{"compound": "W", "space_group": "Im-3m", "system": "ordered alloy with Be on 1 of 16 W sites, neutral W15Be cell of symmetry Pm-3m", "method": "r²SCAN", "remark": "good to about 1 Å³", "misfit volume per Be solute atom with respect to the pure host [Å^3]": -4.9}